| formula | space group | case | functional | remark | result |
|---|---|---|---|---|---|
| HfTa<sub>3</sub>Rh<sub>4</sub> | Cm | - | PBEsol | - | minimum distance from Rh to its nearest neighbors 2.607 Å; longest Rh–neighbour distance in the first coordination sphere 3.245 Å |
| BaCaAgAu<sub>2</sub> | I-4m2 | - | LDA+SOC | doubtful: it includes the strain energy of another functional's geometry | ΔE<sub>f</sub> -0.55 eV/atom |
| LuNiCuZn | R3m | - | PET-OMat-S (machine-learned potential) | - | elastic stiffness c44 28.28 GPa; isotropic Poisson ratio (VRH) 0.321; longitudinal sound velocity v<sub>l</sub> (polycrystalline) 3.711 km s⁻¹; transverse acoustic velocity v<sub>T</sub> in polycrystalline form 1.907 km s⁻¹; θ<sub>D</sub>^el 250.8 K |
| W2Mo | Fmmm | - | HSE06 | - | calculated energy gap 0.00 eV |
| Sr<sub>3</sub>CaSe<sub>8</sub> | P2 | - | AM05 | - | cell volume per atom 27.8 Å³ per atom |
| TaAgGa<sub>2</sub> | P4/mmm | - | optB86b-vdW | doubtful | ⟨v<sub>F</sub>⟩ 6.039 10⁵ m/s |
| KInMo<sub>2</sub>O<sub>8</sub> | P-3m1 | - | r2SCAN | - | unit cell dimension a 5.835 Å; c 7.219 Å; mass per unit volume 3.696 g/cm³; avg. NN distance r<sub>NN</sub> 1.877 Å; mean nearest-neighbour (NN) distance of molybdenum for a coordination number of 4 1.764 Å |
| MgInAlO4 | R3m | +2% uniaxial strain along [0001], other dimensions held | MACE-MPA-0 (machine-learned potential) | - | strain energy per atom 3.610 meV/atom; uniaxial tensile stress (negative in compression) 4.931 GPa |
| AgCs<sub>2</sub>GaF<sub>6</sub> | P-3m1 | same cell size and shape as AgTl<sub>2</sub>GaF<sub>6</sub> | r2SCAN | - | lowest zone-center optical phonon frequency (negative if imaginary) 39.07 1/cm; mean electronic dielectric constant ε<sub>∞</sub> 2.339; directionally averaged long-wavelength refractive index 1.529; optical birefringence (extraordinary minus ordinary) 0.030 |
| ScAgCuSi | F-43m | - | LDA | - | lowest zone-center optical phonon frequency (negative if imaginary) 112.7 1/cm |
| BeZnSn<sub>2</sub>As<sub>4</sub> | I-4 | - | LDA | doubtful: the gap is so narrow that the bands may be inverted | average electron effective mass 0.02 m₀ |
| GaAlPBi | P3m1 | - | r2SCAN | - | cell volume per atom 25.7 Å³ per atom |